First-principles data

| compound | symmetry | theory | largest atomic moment [μB] | magnetisation [T] | lead of parallel spins over the best other order [meV per magnetic atom] |
|---|---|---|---|---|---|
| BaNi3O6 | C2/m | r2SCAN+U | 1.66 | 0.00 | -4 |